At the GGA-PBEsol level, aluminum at an interstitial site (Al_i) in diamond cubic silicon in Fd-3m, cubic (charge +2, 1 unpaired electron) shows a diagonal element of the isotropic on-site force-constant matrix of Al of 7.5 eV/Å².